DFT results

Crystal & Space group & System & Theory & Result & experiment \\
\hline
Hf3SeS & P4/nmm & - & r²SCAN+D4 & volumetric mass density 10.71 g/cc; decomposition energy (negative if stable) 71 meV atom⁻¹; DOS at the Fermi level 0.30 per eV per atom & - \\
triclinic Na3C26(BH4)2 & P1, No. 1 & - & r²SCAN+rVV10 & net spin moment 0.00 μB per atom & - \\
monoclinic In2SeS2 & Cc, No. 9 & - & r²SCAN+rVV10 & bulk elastic modulus 29 GPa & - \\
hexagonal RuCoNb & P6_3/mmc, No. 194 & - & r2SCAN & shear elastic modulus 108 GPa; Young's modulus (Y) 282 GPa & - \\
tetragonal CoBaSi & P4/nmm, No. 129 & - & r2SCAN & bulk elastic modulus 31 GPa & - \\
rhombohedral Al2Mo3W3 (02-21) & R32, No. 155 & - & r2SCAN & γ_surf 3.32 J m-2 & - \\
Zr3Ge2O10 & I41/a & - & r2SCAN & volumetric mass density 5.97 g/cc; decomposition energy (negative if stable) 9 meV atom⁻¹; energy of cohesion 6.53 eV per atom & - \\
hexagonal MoBe4N4 & P6_3mc, No. 186 & - & HSE06 & calculated VBM–CBM gap 2.16 eV & - \\
orthorhombic Mo2CrGaO8 & Immm, No. 71 & - & r²SCAN+U & decomposition energy (negative if stable) 6 meV atom⁻¹ & - \\
orthorhombic Ga2Ag4Mg5 (110) & Pbam, No. 55 & - & r2SCAN & γ_surf 0.88 J m-2 & - \\
monoclinic Fe2MgO4 & P2/c, No. 13 & - & r2SCAN & net spin moment 0.00 μB per atom & Fe2MgO4 (spinel, Fd-3m): saturation moment per atom = 0.157 μB (0 K) \\
orthorhombic HfSrO3 & Pnma, No. 62 & interstitial Cl & r²SCAN, against HSE06's band edges & donor transition level below the conduction band minimum 3.70 eV; acceptor CTL w.r.t. VBM 2.15 eV; ionization energy of the deepest defect level, measured from the nearer band edge 2.15 eV & - \\
tetragonal NbTaC2 & I4_1/amd, No. 141 & - & r2SCAN & bulk elastic modulus 326 GPa & - \\
monoclinic GaFeLa2O6 & P2_1/c, No. 14 & - & HSE06 & largest site-resolved magnetic moment 4.02 μ_B; magnetisation μ0M 0.00 T; energy of the lowest non-ferromagnetic order relative to the ferromagnetic state -16 meV per magnetic atom & - \\
NiAs-type BiPt (10-10) & - & - & RPBE & RPBE ΔE_ads(*H) -0.31 eV & - \\
orthorhombic Pt4MoW & Pmmm, No. 47 & - & r2SCAN & net spin moment 0.00 μB per atom & - \\
monoclinic Al2Cu7O10 & C2/m, No. 12 & - & PBEsol & γ (most stable face and termination) 0.58 J m-2; work function of the most stable termination of the lowest-energy surface 5.08 eV & - \\
hexagonal AgMgEr & P-62m, No. 189 & - & r2SCAN & average volume per atom 22.8 Å³/atom & - \\
orthorhombic Pd3Tl2S4 (001) & Fmmm, No. 69 & - & r2SCAN & γ_surf 0.12 J m-2 & - \\
tetragonal Au4NbTa2 & I4/mmm, No. 139 & - & r2SCAN & formation energy per atom -0.12 eV per atom & - \\
tetragonal Al2Pd4BaSi2 (112) & P4/mmm, No. 123 & - & r2SCAN & γ_surf 1.09 J m-2 & - \\
rucklidgeite (Bi2PbTe4) & R-3m, No. 166 & - & r²SCAN+rVV10 & net spin moment 0.00 μB per atom & - \\
orthorhombic OsY3 & Pnma, No. 62 & - & r2SCAN & average volume per atom 26.9 Å³/atom & - \\
tetragonal GaCuPd2 & I4/mmm, No. 139 & - & r2SCAN & average volume per atom 13.7 Å³/atom & - \\